Computed values

At the r²SCAN+rVV10 level, C13H19N3O5 (P21) shows a H–O nearest-neighbor distance of 0.98 Å, a H–N nearest-neighbor distance of 1.01 Å, a C–H nearest-neighbor distance of 1.08 Å, a C–O nearest-neighbor distance of 1.23 Å, a C–N nearest-neighbor distance of 1.33 Å and a shortest C–C bond length of 1.38 Å. According to r²SCAN, tetragonal CoIn2 (P4/mmm) has a Co–In nearest-neighbor distance of 2.67 Å. According to r²SCAN, orthorhombic Y2AgSn (Amm2) has an Ag–Sn nearest-neighbor distance of 2.91 Å and an Y–Ag nearest-neighbor distance of 3.11 Å. According to r²SCAN+rVV10, triclinic C13H14N2O4 (P-1) has a H–O nearest-neighbor distance of 0.99 Å, a H–N nearest-neighbor distance of 1.03 Å, a C–H nearest-neighbor distance of 1.08 Å, a C–O nearest-neighbor distance of 1.21 Å, a C–N nearest-neighbor distance of 1.28 Å and a shortest C–C bond length of 1.38 Å. According to r²SCAN, CeCr2Al20 (Fd-3m) has a Cr–Al nearest-neighbor distance of 2.55 Å, a shortest Al–Al bond length of 2.71 Å and a Ce–Al nearest-neighbor distance of 3.11 Å. According to r²SCAN, tetragonal ScCo2P2 (P4/nmm) has a Co–P nearest-neighbor distance of 2.17 Å and a Sc–P nearest-neighbor distance of 2.87 Å. At the r²SCAN level, VMnSb (F-43m) shows a Mn–Sb nearest-neighbor distance of 2.64 Å and a V–Mn nearest-neighbor distance of 2.64 Å. At the r²SCAN level, monoclinic Pb3Cd2O8 (C2/m) shows a Pb–O nearest-neighbor distance of 2.14 Å and a Cd–O nearest-neighbor distance of 2.19 Å. At the r²SCAN+rVV10 level, rhombohedral RbCeTeSe (R3m) shows a Ce–Se nearest-neighbor distance of 3.02 Å, a Ce–Te nearest-neighbor distance of 3.20 Å and a Rb–Se nearest-neighbor distance of 3.50 Å. At the r²SCAN level, monoclinic Pd8Sb2Se (C2/m) shows a Pd–Se nearest-neighbor distance of 2.55 Å and a Pd–Sb nearest-neighbor distance of 2.60 Å. At the r²SCAN level, cubic Ag2TaSbO6 (Fm-3m) shows a Sb–O nearest-neighbor distance of 1.96 Å, a Ta–O nearest-neighbor distance of 1.97 Å and an Ag–O nearest-neighbor distance of 2.78 Å. According to r²SCAN, monoclinic Y6SnGe2S3 (C2/m) has an Y–S nearest-neighbor distance of 2.81 Å, an Y–Ge nearest-neighbor distance of 2.86 Å and an Y–Sn nearest-neighbor distance of 2.98 Å. According to r²SCAN, monoclinic Ba8AuZn2 (C2/m) has a Ba–Au nearest-neighbor distance of 3.22 Å and a Ba–Zn nearest-neighbor distance of 3.43 Å. At the r²SCAN level, Y2FeSn2 (C2/m) shows a Fe–Sn nearest-neighbor distance of 2.59 Å and an Y–Sn nearest-neighbor distance of 3.11 Å. At the r²SCAN level, orthorhombic ThSF2 (Pmmn) shows a shortest F–F bond length of 2.44 Å, a Th–F nearest-neighbor distance of 2.45 Å and a Th–S nearest-neighbor distance of 2.90 Å. At the r²SCAN level, orthorhombic Mg3Pd3Sn (Cmmm) shows a Mg–Pd nearest-neighbor distance of 2.73 Å and a Pd–Sn nearest-neighbor distance of 2.76 Å. At the r²SCAN level, TiV8Mo3 (P3m1) shows a shortest V–V bond length of 2.44 Å, a V–Mo nearest-neighbor distance of 2.84 Å and a Ti–V nearest-neighbor distance of 2.88 Å. At the r²SCAN level, orthorhombic Sc2Ir2Al (Immm) shows an Ir–Al nearest-neighbor distance of 2.50 Å and a Sc–Ir nearest-neighbor distance of 2.77 Å. According to r²SCAN+rVV10, tetragonal BaGa2Te4 (P4/nbm) has a Ga–Te nearest-neighbor distance of 2.63 Å and a Ba–Te nearest-neighbor distance of 3.58 Å. At the r²SCAN+rVV10 level, triclinic C38H20N4O2 (P-1) shows a C–H nearest-neighbor distance of 1.08 Å, a C–N nearest-neighbor distance of 1.16 Å, a C–O nearest-neighbor distance of 1.33 Å and a shortest C–C bond length of 1.37 Å. At the r²SCAN level, tetragonal NbRh5Si (P4/mmm) shows a Rh–Si nearest-neighbor distance of 2.41 Å, a Nb–Rh nearest-neighbor distance of 2.72 Å and a shortest Rh–Rh bond length of 2.72 Å. According to r²SCAN, MgGa6Al2 (C2/c) has a shortest Ga–Ga bond length of 2.47 Å, a Ga–Al nearest-neighbor distance of 2.56 Å and a Mg–Ga nearest-neighbor distance of 3.00 Å. According to r²SCAN, tetragonal CoRh3Ga2 (P4/mmm) has a Rh–Ga nearest-neighbor distance of 2.55 Å and a Co–Rh nearest-neighbor distance of 2.60 Å. At the r²SCAN level, orthorhombic Rb2Zn3SiP4 (C222) shows a Si–P nearest-neighbor distance of 2.30 Å, a Zn–P nearest-neighbor distance of 2.42 Å and a Rb–P nearest-neighbor distance of 3.49 Å.